Calculated properties

Within MACE-MPA-0 (machine-learned potential), Mg2CdZnO4 (P3m1) (+6.75% [1-100]/[0001] shear strain) is found to have a lowest optical phonon frequency at Γ (imaginary shown as negative) of 50.46 cm⁻¹.
MoN (P63/mmc) (-1.6% biaxial strain in the (0001) plane) was studied in DFT-PBEsol, where its average DOS within approximately ±0.2 eV of the Fermi level equals 0.378 states/eV per atom, its energy relative to the unstrained structure equals 11.96 meV per atom and its mean biaxial stress (tension positive) equals -12.64 GPa.
MgZnO2 (Pmn21) was studied in DFT-PBEsol, where its lattice constant a equals 3.265 angstrom, its b lattice parameter equals 5.468 angstrom, its cell parameter along the c axis equals 5.532 angstrom, its volumetric mass density equals 4.091 g/cm^3 and its average nearest-neighbor distance equals 1.946 angstrom.
Nb4GeC3 (P-43m) was studied in PET-OMat-S (machine-learned potential) (remark: without LO-TO splitting), where its highest optical phonon frequency at Γ equals 601 cm⁻¹.
Within DFT-PBEsol, SiSn (P63mc) is found to have an average volume per atom of 27.0 Å³ per atom.
clinoenstatite (magnesium metasilicate) (-1.6% biaxial strain parallel to (010)) was studied in rigid-ion Morse (force field), where its energy relative to the unstrained structure equals 3.850 meV per atom and its mean biaxial stress (tension positive) equals -3.745 GPa.
tetrabromostannane (P21/c) was studied in GLLB-SC (remark: doubtful), where its hole conductivity effective mass (directional harmonic mean) equals 1.388 mₑ.
Within PBE+U, Hg3Co3B4O12 (R3) is found to have a ΔE_f of -1.79 eV per atom.